| compound | symmetry | system | functional | remark | result |
|---|---|---|---|---|---|
| Mg14GaSn | Amm2 | neutral Mg vacancy (site 7 of 7), 32-atom cell | DFT-PBEsol | - | average DOS within approximately ±0.4 eV of the Fermi level 0.389 states/eV per atom |
| 1T-SiTe$_{2}$ | - | Bi at the Te position (Bi$_{\mathrm{Te}}$), 1 in 36 | HSE06+D3(BJ) | doubtful | average DOS within approximately ±0.4 eV of the Fermi level 0.295 states/eV per atom |
| monoclinic Sr$_{3}$Au$_{4}$Cu$_{2}$ | C2/m, #12 | Ag at the Cu position (Ag$_{\mathrm{Cu}}$), 1 in 6 | DFT-PBEsol | - | average DOS within approximately ±0.4 eV of the Fermi level 0.384 states/eV per atom |
| tetragonal KHg$_{4}$As$_{3}$ | P4/mmm, #123 | - | WC | - | average DOS within approximately ±0.4 eV of the Fermi level 0.321 states/eV per atom |
| HfCo2Ga | Fm-3m | neutral Ga vacancy, 32-atom cell | SOGGA11 | - | average DOS within approximately ±0.4 eV of the Fermi level 0.677 states/eV per atom; electron spin polarization in an energy window around E$_{F}$ 20.39 %; total spin magnetic moment of the cell 4.683 μ_B; maximum spin magnetic moment on a single atom 0.374 μ_B |
| Ag4Cu4PO5 | C2 | far pair | hybrid DFT (HSE06) | doubtful: the cells may be in different spin or electronic states, so their differences needn't come from the stated change | average DOS within approximately ±0.4 eV of the Fermi level 0.190 states/eV per atom |
| HfTa5C5 | C2/m | - | hybrid DFT (HSE06) | - | average DOS within approximately ±0.4 eV of the Fermi level 0.257 states/eV per atom |
| diamond-cubic Ge | Fd-3m | Zn substituting for Ge, 1 in 54 | vdW-DF-cx | - | average DOS within approximately ±0.4 eV of the Fermi level 0.107 states/eV per atom |